Simulation summary

Ta$_{9}$Co$_{2}$S$_{6}$ [P$\bar{6}$2m] (+0.75% (0001) biaxial strain) was studied in SevenNet-0 (machine-learned potential), where its volume equals 18 Å³ per atom. BiSbS3 [Cm] was studied in PBE+D3(BJ), where its enthalpy of formation equals -0.4 eV atom⁻¹. Within r²SCAN, TaWS8 [P422] is found to have a volume of 18 Å³ per atom. Within PBEsol, Co$_{3}$GeSi$_{2}$ [Cmmm] (-1% (010) biaxial strain) is found to have a net magnetization of 0.2 μ_B/atom. ordered Sn$_{0.5}$Ge$_{0.5}$O [Cm] was studied in rev-vdW-DF2, where its enthalpy of formation equals -1.3 eV atom⁻¹. ordered Hf$_{0.25}$Ti$_{0.75}$O$_{2}$ [Cmmm] (-1% (001) biaxial strain) was studied in PBEsol, where its min. optical phonon freq. at Γ (imag. as negative) equals -65.86 cm^-1, its direction-averaged optical dielectric constant equals 7.064 and its n$_{∞}$ (orientational average) equals 2.658. Within MACE-MPA-0 (machine-learned potential), β-Sn$_{3}$N$_{4}$ is found to have a min. optical phonon freq. at Γ (imag. as negative) of -47.71 cm^-1. Within SevenNet-0 (machine-learned potential), La2PbHfO6 [R-3] is found to have a G$_{VRH}$ of 37.60 GPa, a Hill Young's modulus E$_{H}$ of 98.03 GPa, a c$_{11}$ of 181.1 GPa, a c$_{12}$ of 100.1 GPa, a c$_{13}$ of 34.33 GPa and a c$_{33}$ of 105.6 GPa. Within HSE06+D3(BJ), ordered Cd$_{0.5}$Hg$_{0.5}$Se$_{0.5}$Te$_{0.5}$ [R3m] is found to have a theoretical direct band gap of 0.297 eV. lonsdaleite (C) was studied in PBE, where its min. optical phonon freq. at Γ (imag. as negative) equals 526.2 cm^-1. WNb$_{2}$C$_{3}$ [P$\bar{3}$m1] (-1% (0001) biaxial strain) was studied in PBE, where its strain perpendicular to the (0001) plane equals 0.845 %. ordered Hf$_{0.5}$Zr$_{0.5}$SiO$_{4}$ [Pm] was studied in SevenNet-0 (machine-learned potential), where its enthalpy of formation equals -3.0 eV atom⁻¹.